Simulation summary

compound & symmetry & functional & electronic DOS in a window of about ±0.2 eV centered on the Fermi energy [states/eV per atom] \\
\hline
Ni3 Ru1 V2 & No. 123 & HSE06 & 0.728 \\
Ag3 Sc1 & No. 129 & MS-B86bl & 0.804 \\